Computed values

* N/Nb(110) penetration TS, 1.6 N atoms/nm², between its most stable site up to 2.15 Å deep and that 2.15 to 4.3 Å deep: rev-vdW-DF2 height h of N above the top atoms of the bare surface -2.82 Å, closest nitrogen–niobium contact distance 1.99 Å, Bader charge on N -1.51 e
* subsurface interstitial N under the Al-terminated Al3Ti(110) surface, the most weakly bound atom of an adsorbed layer of 10.0 N atoms/nm² (7 per cell), with the others left on the surface, most stable site up to 2.15 Å deep: rev-vdW-DF2 (remark: the layer reconstructs the surface, and other reconstructions may be lower; a whole plane shifted sideways, so it may depend on the slab's size; metastable, as a structure with a displaced host atom lies lower) height h of N above the top atoms of the bare surface -0.60 Å, closest nitrogen–aluminum contact distance 1.87 Å, closest nitrogen–titanium contact distance 1.92 Å, distance d_N–N to the nearest neighbouring N of the overlayer 2.73 Å, Bader charge on N -2.11 e